Calculated properties

HFeS$_{2}$ in Cmcm (pressure: 9 GPa) was studied in GGA-PBEsol (remark: doubtful), where its theoretical bandgap energy equals 0.0 eV.
BaSrTa$_{2}$O$_{6}$ in P4/mmm was studied in r²SCAN, where its theoretical bandgap energy equals 0.0 eV.
Within GGA-PBEsol, ScInN2 in C2/m is found to have a Hill shear modulus of 115.1 GPa and a Young's modulus (Voigt–Reuss–Hill average) of 288.4 GPa.
Within GGA-PBE, ZrO2 in Pnma is found to have a m$_{e}$* of 0.78 m0.
Within GGA-PBE, Pt$_{2}$Ni$_{2}$GeSi$_{3}$ in Pm (-1% [100] uniaxial strain) is found to have a DOS within ~0.2 eV of E$_{F}$ of 0.273 states/eV per atom, an E$_{strained}$ − E$_{unstrained}$ of 0.972 meV/atom and a uniaxial tensile stress (negative in compression) of -2.050 GPa.
YAl3N4 in Cm was studied in GGA-PBEsol, where its lowest q = 0 optical phonon frequency ν$_{opt}$ (minus sign if imaginary) equals 139.9 cm^-1, its mean electronic dielectric constant ε$_{∞}$ equals 5.522 and its polarization-averaged long-wavelength refractive index equals 2.350.
TiMo$_{6}$ in Fmmm was studied in GGA-PBEsol, where its distance from molybdenum to the furthest atom in its first coordination sphere equals 2.724 angstrom.
Within PET-MAD-S 1.6 (machine-learned potential), Zn5S3Se2 in Cm (+3% uniaxial strain along [001]) is found to have an E$_{strained}$ − E$_{unstrained}$ of 6.126 meV/atom and a uniaxial tensile stress (negative in compression) of 3.209 GPa.